Simulation summary

r²SCAN run on ScAu6Zn (space group Cm, No. 8) finished: N(E) within ~0.4 eV of EF = 0.444 states/eV per atom
r2SCAN+D3(BJ) run on C10H8Cl2AgI2N2 (space group P-1) (remark: doubtful: a missing or small moment may come from starting with too little spin, or none) finished: N(E) within ~0.4 eV of EF = 0.110 states/eV per atom
r²SCAN run on Ir8Ni3 (space group C2/m, No. 12), +0.75% strain applied along the [001] axis finished: N(E) within ~0.4 eV of EF = 1.157 states/eV per atom, E(ε) − E(0) = 0.763 meV atom⁻¹, σ_uniaxial (tensile > 0) = 2.524 GPa
r2SCAN-L run on Y2Ge2Te7 (space group C2/m) finished: N(E) within ~0.4 eV of EF = 0.364 states/eV per atom
rMS-RPBEl run on Hf2RuAl3 (space group P6_3/mmc, No. 194) finished: N(E) within ~0.4 eV of EF = 0.733 states/eV per atom
GGA-PBEsol run on Cd2Ge2PBi2As (space group P1, No. 1) finished: N(E) within ~0.4 eV of EF = 0.142 states/eV per atom
AM05 run on InSb (space group Cmcm, No. 63), under 2 GPa pressure finished: N(E) within ~0.4 eV of EF = 0.377 states/eV per atom
r²SCAN run on ordered In2Se0.5S0.5 (space group R-3m, No. 166), under 4 GPa pressure finished: N(E) within ~0.4 eV of EF = 0.330 states/eV per atom
rev-vdW-DF2 run on Nb2SnReSe8 (space group Cm), +1.5% uniaxial strain along [010] (remark: doubtful: the average over energy may be far from the value at the Fermi level itself, and can even change the other way) finished: N(E) within ~0.4 eV of EF = 0.432 states/eV per atom
optB88-vdW run on HfRuGe (space group Pnma, No. 62), biaxial ε∥ = -0.5%, (100) plane finished: N(E) within ~0.4 eV of EF = 0.445 states/eV per atom
BEEF-vdW run on TiTa2WS8 (space group P2/m, No. 10) finished: N(E) within ~0.4 eV of EF = 0.485 states/eV per atom
GGA-PBEsol run on Rh5NiAl6 (space group Cmmm, No. 65) finished: N(E) within ~0.4 eV of EF = 0.401 states/eV per atom, polycrystalline shear modulus in the Voigt-Reuss-Hill approximation = 79.81 GPa, VRH Young's modulus = 211.9 GPa, Poisson's ratio (Hill) = 0.327, polycrystalline longitudinal sound velocity = 6.290 km/s, polycrystalline transverse sound velocity = 3.187 km/s